DFT results

transition-state theory on rev-vdW-DF2//r²SCAN+rVV10 predicts that the reaction C4H4N* + H2O → pyrrole + OH* at a full inhibitor layer of pyrrole (bound by pyrrole → C4H4N* + ½ H2; 4.7 per nm²) on clean W(110) (1.48 nm² cell, gas at 10 Pa) (remark: r2SCAN+rVV10 missed its lab check on layers' densities and losses) has an Arrhenius activation energy for reaction from the adsorbed state (250 °C) of 0.60 eV, a log k (base 10, k in s⁻¹) for the surface reaction from the adsorbed state at 250 °C of 5.1, a log10 of the reverse rate constant in s⁻¹ at 250 °C of 1.1, a −k<sub>B</sub> d ln k<sub>des</sub>/d(1/T) of the gaseous product at 250 °C of 1.25 eV, a log10(k<sub>des</sub>/s⁻¹) of the gaseous product at 250 °C of 7.3 and a log10 of the reactive sticking probability at 250 °C of -6.9. transition-state theory on optB88-vdW//r²SCAN+rVV10 gives HfCl4 adsorbed on a full inhibitor layer of aniline (bound by aniline → C6H6N* + ½ H2; 4.5 per nm²), less one molecule per cell, on clean (100)-oriented TiN surface (1.78 nm² cell) (remark: not checked against measurements; with estimated vibrations) a log10 of the molecular desorption rate constant in s⁻¹ at 150 °C of 9.9, a log10 of the molecular desorption rate constant in s⁻¹ at 250 °C of 11.5 and a log10 of the molecular desorption rate constant in s⁻¹ at 350 °C of 12.5. optB88-vdW//r²SCAN+rVV10 gives the reaction HfCp(NMe2)3 → C11H22HfN3* + H* (by C-H scission; HfCp(NMe2)3 = (cyclopentadienyl)tris(dimethylamido)hafnium) at a full inhibitor layer of 1-octanethiol (bound by OctSH → C8H17S* + ½ H2; 5.7 per nm²), less one molecule per cell, on bare Ru(0001) (1.57 nm² cell) (remark: not checked against measurements; from a constrained structure, not a true saddle; the inhibitors move aside, over an unknown barrier; the reference layer relaxed to a lower form) a ΔE‡ relative to the separated reactants of 3.39 eV, an activation barrier from the adsorbed state of 4.20 eV and a shift of the transition-state energy by the inhibitor, inhibited less uninhibited surface, each at its best site of 5.57 eV. RPBE//r²SCAN+rVV10 gives the reaction Ru(EtCp)2 → Ru(EtCp)* + EtCp* (Ru(EtCp)2 = bis(ethylcyclopentadienyl)ruthenium) on clean Cu(110) (1.08 nm² cell) (remark: r2SCAN+rVV10 missed its lab check on barriers; the saddle covers only part of the step) a ΔE‡ relative to the separated reactants of 2.39 eV. transition-state theory on ωB97M-V//r²SCAN+rVV10 gives HfCl4 adsorbed on a full inhibitor layer of (dimethylamino)trimethylsilane (bound by SiMe3(NMe2) → SiC3H9* + C2H6N*; 0.7 per nm²) on amorphous SiO<sub>2</sub> after drying, with exposed, strained Si and a free OH coverage of 1.4 per nm² (1.45 nm² cell) (remark: not checked against measurements; one patch of a glass that a learned potential made; the slab has a lower form; with estimated vibrations) an Arrhenius desorption activation energy of the intact molecule at 250 °C of 1.00 eV, a log10 of the molecular desorption rate constant in s⁻¹ at 150 °C of 6.2, a log10 of the molecular desorption rate constant in s⁻¹ at 250 °C of 8.5 and a log10 of the molecular desorption rate constant in s⁻¹ at 350 °C of 10.0. optB88-vdW//r²SCAN+rVV10 gives the reaction [C4H9S]* + ZnEt2 → Et* + [C4H9S]ZnEt (ZnEt2 = diethylzinc) at a full inhibitor layer of butanethiol (bound by BuSH + OH* → C4H9S* + H2O; 3.3 per nm²), less one molecule per cell, on amorphous HfO2 with 6.7 OH per nm² (1.19 nm² cell) (remark: not checked against measurements; one patch of a glass that a learned potential made) a ΔE‡ relative to the separated reactants of 0.24 eV, an activation barrier from the adsorbed state of 1.03 eV, a reaction energy from the separated reactants to the adsorbed products of 0.16 eV and an overall reaction energy, separated reactants to separated products of 1.93 eV. HSE06-D3(BJ)//r²SCAN+rVV10 predicts that the reaction Cl* + MoF6 → F* + MoF5Cl on β-Si3N4(0001) with 6.0 Cl and 6.0 NH per nm² (1.50 nm² cell) (remark: r2SCAN+rVV10 missed its lab check on barriers) has an activation barrier from the adsorbed state of 1.88 eV and a ΔE‡ relative to the separated reactants of 1.60 eV.